Simulation summary

the aqueous half-reaction [CuF3(H2O)3] + e⁻ ⇌ [CuF3(H2O)3]⁻; PBE0-D3(BJ)/SMD//B3LYP-D4 with 12 explicit outer waters (remark: the method's mean absolute error on like measurements is 0.19 V); standard reduction potential vs SHE: 2.75 V
[VF5(H2O)]/[VF5(H2O)]⁻ redox pair in water; ωB97M-V/C-PCM//B3LYP-D4 with no outer waters and a literature proton hydration energy (remark: the same calculation in ωB97M-V/SMD missed its lab check); standard reduction potential vs SHE: 2.64 V